Calculated properties

r2SCAN+rVV10 gives the etch step *HfCl + HCl(g) → *HfCl-Cl + H (on 1 O), where Cl is shared with Hf (HCl splitting its H-Cl bond; once the site has reacted with 1 HCl) on bare (001) surface of monoclinic HfO2 (1.06 nm² surface cell) (remark: the surface is metastable, as it has a lower form) a transition-state Bader charge of the reacting Hf atom of 2.61 e, a transition-state Bader charge of the reacting O atom of -1.28 e, a transition-state Bader charge of the reacting Cl atom of -0.53 e and a transition-state Bader charge of the reacting H atom of 0.47 e. r2SCAN with semicore states gives a Ga atom (bonded to 4 O at 1.81 to 1.86 Å) in a-Ga2O3 (defect-free, melt-quenched sample 5) (remark: such values missed their lab check; a learned potential made the glass) a ⁷¹Ga NMR quadrupolar coupling parameter C_Q of 12.0 MHz. PBEsol ΔSCF on r2SCAN+rVV10 geometries gives an O atom (in ClMoO2; bonded to Mo, and to Zn of the surface) of reacted MoO2Cl2 (split into ClMoO2 (on O and Zn) and Cl (on Zn)) on bare w-ZnO(10-10) (surface coverage 0.75 nm⁻²) (remark: not checked against measurements; other products may be lower) an E_B(O 1s) − E_B(O 1s, O bonded to Mo in MoO2Cl2 gas) of -2.82 eV. r2SCAN gives an O atom (bonded to 2 Ga and 1 Zn; to 2 Ga and 2 Zn without the defect; 3.04 Å from the defect) at interstitial H (charge +1; as a hydroxyl; nearest metals Ga at 2.2 Å, Zn at 2.3 Å, Zn at 2.3 Å, Zn at 2.7 Å and Zn at 2.8 Å) in amorphous 1:3:6 indium-gallium-zinc oxide (remark: not checked against measurements; a learned potential made the glass; includes a lasting rearrangement of the glass; without the cell's charged background, about 0.2 eV higher per unit of positive charge; with the core hole its sign may differ) an initial-state O 1s core-level binding energy shift relative to the O average in the defect-free film of 0.61 eV and an O 1s binding energy shift in the initial-state approximation, relative to the same atom without the defect of -0.44 eV. a collision-limit estimate on CCSD(T)//PBE0-D3(BJ) predicts that the gas-phase reaction ReCp(CO)2(PF3) → ReCp(CO)2 + PF3 (remark: not checked against measurements) has a maximum possible log10 k∞ at 400 °C, k∞ in s⁻¹ of -2.9. RPBE//rev-vdW-DF2 predicts that CH3N(CH3)CH2CH* → CH3N(CH3)CHCH* + H* on Co/Si-terminated CoSi2(110) has an activation energy from the adsorbed reactant of 0.88 eV. PBEsol on rescaled r2SCAN geometries gives cleavage along a (100) plane decorated with O interstitials in Cu in Fm-3m (O areal density 3.92 nm⁻², i.e. 1 per 4 in-plane primitive cells, uncharged cell, interlayer spacing 1.79 Å at the cut) (remark: not checked against measurements) a change in relaxed work of separation per O atom (bulk-to-surface segregation energy, negative if embrittling) of -2.49 eV, a relative change in relaxed cleavage energy compared with the pristine crystal of -43.1 % and a Griffith work of fracture after relaxation (both fracture surfaces together) of 2.07 J/m². HISS predicts that H interstitial adjacent to the In-terminated InAs(001)/Al2O3 interface (1.0 Å into the InAs from interface 2, the lower cation-terminated (001) face of InAs against Al2O3, bonded to 1 O at charge +1, bonded to 1 In at charge -1, Fermi level at the VBM of InAs, against H2 molecules) (remark: one site in one model; not converged with the cell's size; not checked against measurements) has a ΔH_f (q = +1) of -1.54 eV. r2SCAN molecular dynamics predicts that one impact of a neutral 25 eV Ar atom on clean TiN(100) surface (normal incidence, aimed 0.1 Å from the center of the widest gap in the top layer, impact parameters 1.40 and 1.58 Å to two top-layer N atoms, slab temperature 0 K, depth measured from the topmost host atom (negative above it)) (remark: one trajectory, not a mean) has a change in potential energy ΔU at t = 1.2 fs of -0.03 eV, a change in potential energy ΔU at t = 7.1 fs of -0.03 eV, a change in potential energy ΔU at t = 13 fs of 0.25 eV, a change in potential energy ΔU at t = 19 fs of 1.99 eV, a change in potential energy ΔU at t = 25.5 fs of 8.02 eV and a change in potential energy ΔU at t = 32.4 fs of 14.59 eV. RPBE//r2SCAN+rVV10 predicts that the reaction HfI2* + 2 F* → HfF2I2(g) at the added Hf atom (originally bonded to 6 F) on HfF4(100) with one added HfF4 unit (1.52 nm² surface cell) (remark: not checked against measurements) has an energy required for desorption of the etch product of -0.41 eV. RPBE predicts that diffusion of the Si self-interstitial along the coincidence interface of tetragonal MoSi2(110) with bcc Ta(110) (CSL-type match of 3:7 surface cells, in-plane rotation 24.7°, Ta strain 1.4% and -3.1%) (remark: the same calculation in r2SCAN missed its lab check; an idealized interface) has a defect segregation energy with respect to bulk MoSi2 (negative = bound) of -2.97 eV. PBEsol predicts that rocksalt MgO with 4 Mg replaced by Ba in a supercell of 16 formula units (stress-free P1 structure, one SQS configuration, axes of the pseudocubic cell with a ≤ b ≤ c) (remark: not checked against measurements; the rock-salt cell is probably only metastable; the rock-salt cell is partly reconstructed) has a maximum deviation of the cell angles from 90° of 5.0 deg. PBEsol predicts that the band of the symmetric Mo-Cl stretch of Cl bonded to Mo (mixed with the skeletal bend at Mo bonded to two Cl, N and two O; one mode per cell) at the reacting site after the step O-MoOCl3* + NH3 → O-MoOCl2(NH2)* + HCl (earlier: MoOCl4 binds at O-H and loses Cl as HCl) on α-cristobalite SiO2(101) with 4.9 single silanols per nm² (1.6 nm² cell) (remark: the product may have lower forms) has a bond length averaged over the stretching bonds of 2.381 Å. BEEF-vdW on rescaled rev-vdW-DF2 geometries gives Zr substituting for one Ti atom at a depth of 4.0 Å in Al-terminated Al3Ti(110) (remark: the same calculation in rev-vdW-DF2 missed its lab check on pure metals) an energy to replace one titanium atom with zirconium using the elemental solids as reservoirs of -0.09 eV. r2SCAN predicts that a Ga atom (neighbours O at 1.82, 1.83, 1.84 and 1.93 Å; nearest metal In at 3.10 Å; 2.08 Å from the defect) at an O vacancy (charge +2; the missing O was bonded to 1 In, 1 Ga and 1 Zn; nearest metals Ga at 2.1 Å, Zn at 2.1 Å, In at 2.2 Å, Ga at 3.1 Å and Ga at 3.3 Å) in amorphous In-Ga-Zn oxide (In:Ga:Zn = 3:2:1) (remark: such values missed their lab check; a learned potential made the glass) has a ⁷¹Ga NMR quadrupolar coupling parameter C_Q of 28.6 MHz and an EFG asymmetry parameter η of 0.07. PBEsol gives the fcc Ir(111) / 3.5 H atoms per nm² / fcc Ir(111) junction (listed from the bottom up, close-packed rows parallel, the two leads aligned) (remark: the same calculation in r2SCAN missed its lab check; an idealized interface) a work of separation for the easiest cleavage plane of 4.84 J/m². ωB97M-V/SMD//B3LYP-D4 gives the third transition state in the aqueous cleavage of the Si-H bond of SiH(NH2)2-H (a cluster model of hydrogen-rich nitride or polysilazane) by F⁻ (3 further explicit waters, etchant at 1 mol/L, associative path; at this point: Si-H breaks) a Wiberg bond order (WBO) of the silicon–hydrogen bond to the leaving group of 0.27, an intrinsic atomic orbital partial charge on the central silicon atom of 1.50 e and an IAO atomic charge on the departing H atom of -0.54 e. ωB97M-V//ωB97X-D3(BJ) gives the gas-phase ligand exchange RhCl3 + GeH4 → RhHCl2 + GeH3Cl (remark: not checked against measurements; a ground state's spin is unsure) a TS enthalpy relative to isolated reactants (triplet surface, T = 298 K) of -42.1 kJ/mol. HSE06 predicts that the Mn-As pair (Mn_Ga–As_N) in wurtzite GaN in P63mc (charge +2, spin 1, about C3v symmetry, nucleus: Mn with 3 N at 1.80 to 1.81 Å and 1 As at 2.23 Å, part of the defect and with the most spin) has a local spin population from Voronoi analysis of 2.463 electrons, a site-projected net spin of s character (PAW sphere) of 0.022 electrons, a p-orbital spin population in the atom's PAW sphere of -0.007 electrons and a N_d↑ − N_d↓ in the atom's PAW sphere of 2.407 electrons. rev-vdW-DF2 predicts that a bilayer of BiTeCl (Te-Bi-Cl from the bottom) on BiTeCl (Cl-Bi-Te from the bottom) in AcB BaC stacking (stacking written from the bottom layer up, anion sites capitalized) (remark: not checked against measurements; sensitive to the choice of valence shells) has a relative energy with respect to AcB CbA stacking of 91.49 meV per unit cell and a d_int (distance between the layers' facing atomic planes) of 4.002 Å. r2SCAN-D4//ωB97X-D3(BJ) gives the vapor-phase ligand metathesis of RuHCl3 with SiH4 giving RuH2Cl2 and SiH3Cl (remark: not checked against measurements; a ground state's spin is unsure) a ΔH of reaction at 298 K of -79.2 kJ/mol. PBEsol predicts that the Σ3 (111)[1-10] symmetric tilt grain boundary in fcc Ag (pulled along its normal at 0 K with the lateral lattice held, 12-site bicrystal 2.9 Å across at its narrowest with boundaries 14 Å apart, 450 eV cutoff) (remark: not checked against measurements; usually a few % past an instability) has an ideal tensile strength (ITS, max. normal stress) of 15.5 GPa. ωB97X-D3(BJ) predicts that the transition state of the gas-phase abstraction MoH2(EtCp)2 + NH2 → MoH(EtCp)2 + NH3 (on the S = 1/2 spin surface) has a Mo-H distance (breaking bond) of 1.69 Å, a breaking-bond Mo-H MBO of 0.76, a forming N–H bond length of 1.95 Å and a MBO of the forming N–H bond of 0.17. r2SCAN on HSE06 geometries gives the Sb-Au pair (Sb_Si–Au_Si) in diamond cubic Si (charge +1, spin 1/2, about Cs symmetry, nucleus: Si with 4 Si at 2.34 to 2.36 Å, 3.75 Å from the atom with the most spin) (remark: the ground state is unsure; the isotropic part lacks core polarization) an A_iso(²⁹Si) of -17.4 MHz and an A_dip(²⁹Si) (A∥ = A_iso + 2A_dip) of -4.03 MHz. HSE06 on r2SCAN geometries gives Ga on P's site at the In core of the 90° Shockley partial in InP in F-43m (Burgers vector 1/6⟨112⟩, line along ⟨110⟩, glide plane (111), core structure: glide set, with the double-period reconstruction, one defect per 16.7 Å of line) (remark: the same calculation in r2SCAN missed its lab check in Si; includes the potential of a charged line, which depends on the cell) a binding energy to the dislocation (positive = attractive) at a Fermi level 0.82 eV above the VBM of 1.95 eV and a binding energy to the dislocation (positive = attractive) at a Fermi level 1.35 eV above the VBM of 1.05 eV. DD-r2SCAN predicts that the S-C pair (S_Ge–C_Ge) in diamond-cubic Ge in Fd-3m (N↑ − N↓ equivalent to 1 μB at q = +1 and 0 μB at q = 0) (remark: such values missed their lab check) has an E_em for electron capture at q = +1 (vertical, if radiative) of 0.36 eV, a vertical optical transition energy for electron ionization at q = 0 of 0.56 eV, a vertical emission energy for radiative hole capture at charge state 0 of 0.15 eV and a vertical valence-band-to-defect transition energy, initial charge +1 of 0.34 eV. r2SCAN-D4//rev-vdW-DF2 gives the sublimation Na4(C8H6F6NO)4(s) → Na4(C8H6F6NO)4(g) (C8H6F6NO has SMILES C=CCN=C(C=C([O-])C(F)(F)F)C(F)(F)F) (molecular crystal, P21/c, Z = 4 (primitive cell), ordered model of the disordered structure) (remark: the same calculation in rev-vdW-DF2 missed its lab check on differences between like compounds) a magnitude of the static lattice energy (vibrations neglected) of 164.8 kJ/mol, a sublimation enthalpy at 298 K, estimated as the static lattice energy magnitude minus 2RT of 159.9 kJ/mol and a ΔE_disp (D4 part of the static sublimation energy) of 114.2 kJ/mol. HSE06 gives an Ir substitutional on Zn in zinc blende ZnSe a full width at half maximum of the emission band at 300 K for electron capture at charge +1 of 0.30 eV. HSE06 predicts that a Zn substitutional on Sn in tetragonal rutile SnO2 (charge -1, spin 1/2, about Cs symmetry, nucleus: O with 2 Sn at 2.13 to 2.16 Å and 1 Zn at 2.28 Å, with the most spin) has a ¹⁷O principal hyperfine coupling constant (smallest in magnitude) of 81.3 MHz, a ¹⁷O A-tensor eigenvalue of intermediate magnitude of 83.4 MHz, a ¹⁷O principal hyperfine coupling constant (largest in magnitude) of -317 MHz and a core spin-polarisation contribution to A_iso(¹⁷O) of 114 MHz. LAK with a full core hole on r2SCAN geometries gives an O atom (neighbours Ga at 1.90 Å (which has 3 O), In at 2.15 Å (6 O), In at 2.20 Å (5 O); 3.25 Å from the defect) at an O vacancy (charge 0; the missing O was bonded to 2 Ga and 1 Zn; nearest metals Ga at 1.6 Å, Ga at 1.7 Å, Zn at 2.7 Å, Ga at 3.4 Å and Zn at 3.5 Å) in amorphous 2:3:1 indium-gallium-zinc oxide (spectral broadening 1 eV, measured ZnO peak used as the energy calibration standard) (remark: not checked against measurements; a learned potential made the glass) a σ_peak (O K-edge absorption, 1st of 3 peaks) of 0.91 Mb, an O K-edge absorption cross section at the 2nd of 3 peaks of 1.02 Mb and a σ_peak (O K-edge XAS, peak 3 of 3) of 0.42 Mb. PBEsol predicts that randomly placed F atoms on Rh sites in Rh in Fm-3m (12.0 per 100 lattice sites) (remark: the lattice partly rebuilt itself on relaxing) has an atomic RMSD from ideal lattice sites of 0.31 Å and a max. principal strain vs. ideal crystal of equal volume, any cell, ±2 % points of 0.6 %. LAK on r2SCAN geometries predicts that an O atom (bonded to 2 Ga and 1 Zn; 2.45 Å from the defect) at interstitial H (charge -1; as a hydroxyl; nearest metals Zn at 2.4 Å, Ga at 2.4 Å, Zn at 2.4 Å, Zn at 2.6 Å and Ga at 3.2 Å) in amorphous Ga-Zn-O with Ga:Zn = 1:1 (remark: such values missed their lab check; a learned potential made the glass; metals trap two of the electrons; includes a lasting rearrangement of the glass) has a ¹⁷O QCC (C_Q) of -4.08 MHz.